formula, symmetry, case, method, remark, result, observed
S4 Si1 Zn2, I-42m, -, r2SCAN, -, "rms displacement at 298 K (Zn, c) 0.112 Å; rms displacement at 298 K (Zn, perpendicular to c) 0.103 Å; rms displacement at 298 K (Si, c) 0.085 Å; rms displacement at 298 K (Si, perpendicular to c) 0.091 Å; rms displacement at 298 K (S, c) 0.102 Å; rms displacement at 298 K (S, perpendicular to c) 0.095 Å", -
Cd1 F6 Sn1, R-3, -, r2SCAN, -, "rms displacement at 298 K (Cd, c) 0.111 Å; rms displacement at 298 K (Cd, perpendicular to c) 0.129 Å; rms displacement at 298 K (Sn, c) 0.100 Å; rms displacement at 298 K (Sn, perpendicular to c) 0.116 Å; rms displacement at 298 K (F, c) 0.152 Å; rms displacement at 298 K (F, perpendicular to c) 0.152 Å", -
Ag1 Tb1 Te2, P-421m, -, r²SCAN+rVV10, -, mean phonon frequency (Ag) 67 cm-1; mean phonon frequency (Tb) 94 cm-1; mean phonon frequency (Te) 105 cm-1, -
Ag3 Ta1 Te4, P-43m, electrons as charge carriers, r²SCAN + SOC, "The undoped crystal's own electrons and holes change the coefficient by 10 μV/K or more up to 10¹⁸ per cm³ at 900 K, and the second set's often at heavier doping and lower temperature too. Those values hang on the gap, and on giving electrons and holes the same relaxation time. r2SCAN usually makes a gap too narrow. HSE06 gives these bands a gap of 1.75 eV", highest power factor over relaxation time (300 K) 12 ×10¹⁰ W/(m K² s); highest power factor over relaxation time (600 K) 22 ×10¹⁰ W/(m K² s); highest power factor over relaxation time (900 K) 25 ×10¹⁰ W/(m K² s), -
trigonal tellurium, P3121, -, r²SCAN+rVV10, -, mean linear thermal expansion (100 K) 19.4 ppm/K; mean linear thermal expansion (200 K) 20.0 ppm/K; mean linear thermal expansion (300 K) 20.0 ppm/K; mean linear thermal expansion (400 K) 20.0 ppm/K; mean linear thermal expansion (500 K) 20.0 ppm/K, linear thermal expansion coefficient 16.7 10⁻⁶/K (273 to 373 K)
ScNbO4, C2/m, -, r2SCAN, -, electronic permittivity 4.29; ionic permittivity 17.2; refractive index 2.07; birefringence 0.119; reflectance below the gap 0.122; electronic polarisability 10.3 Å³ per formula unit, -
manganochromite (manganese(II) chromite), -, -, PBEsol+U, without LO-TO splitting, highest zone-center phonon 666 cm⁻¹, -
CaPo, Fm-3m, at 600 K, r²SCAN+rVV10, -, median free path (heat carriers) 23 nm; median speed (heat carriers) 1.6 km/s; median lifetime (heat carriers) 14 ps, -